DFT results

| compound | space group | method | formation energy [eV per atom] |
|---|---|---|---|
| Ba1 Cu1 La1 Te3 | Pnma | r2SCAN+rVV10 | -1.53 |